First-principles data

Task: estimate the r²SCAN result for Cd6 S3 Se2 Te1 [#8] (+0.5% equibiaxial strain in (001)) (remark: doubtful).
Answer: hole effective mass (harmonic mean over directions) 0.378 m_e

Task: estimate the GGA-PBEsol result for HfZrTiSiO8 [P2] (-1% biaxial strain in the (100) plane) (remark: doubtful).
Answer: hole effective mass (harmonic mean over directions) 2.705 m_e

Q: What does GGA-PBEsol give for Nb1 O5 Ta1 [#10] (+2.4% (001) biaxial strain, out-of-plane dimension fixed) (remark: doubtful)?
A: The hole effective mass (harmonic mean over directions) is 5.456 m_e.

Task: estimate the DFT-LDA result for Rb4Ca3CdCl12 [Im-3m] (remark: doubtful).
Answer: hole effective mass (harmonic mean over directions) 1.468 m_e

Task: estimate the WC result for Al1 In3 N4 [#215] (remark: doubtful).
Answer: hole effective mass (harmonic mean over directions) 0.914 m_e

Task: estimate the r²SCAN result for a 2D form of lead monoselenide (uniaxially strained in-plane by +1%, normal to a shortest lattice vector, remaining dimensions unchanged).
Answer: hole effective mass (harmonic mean over directions) 0.150 m_e, strain energy Es 0.646 meV/atom and uniaxial stress as force per unit width (positive for tension) 0.486 N/m

Task: estimate the GGA-PBEsol result for K2La2SiC3O12 [Pm] (+1.5% biaxial strain in the (001) plane) (remark: doubtful).
Answer: hole effective mass (harmonic mean over directions) 2.529 m_e

Q: What does GGA-PBEsol give for Cd3 Mg4 S4 Se3 [#160] (-2.4% equibiaxial strain in (112̄0)) (remark: doubtful: the differences between the cells may be largely numerical noise or rounding)?
A: The hole effective mass (harmonic mean over directions) is 0.451 m_e.

Task: estimate the GGA-PBE result for Ge1 O8 Sn3 [#12] (ε = -4.5% along [100], all other strain components zero).
Answer: hole effective mass (harmonic mean over directions) 2.686 m_e and uniaxial stress (tension positive) -10.37 GPa

Q: What does GGA-PBE give for Zn2SSe [P3m1] (-4.5% biaxial strain in the (0001) plane, other dimensions held)?
A: The hole effective mass (harmonic mean over directions) is 0.333 m_e, the strain energy Es is 46.81 meV/atom and the mean in-plane stress σ∥ (positive = tensile) is -8.149 GPa.

Q: What does GGA-PBE give for O10 Sb1 Ta3 [#25]?
A: The hole effective mass (harmonic mean over directions) is 1.958 m_e.

Task: estimate the r²SCAN result for Ag1 Nb1 S3 [#146] (R3 ordering, 50% unlike pairs).
Answer: hole effective mass (harmonic mean over directions) 1.053 m_e and configurational energy (R3c ordering taken as zero) -43.42 meV/atom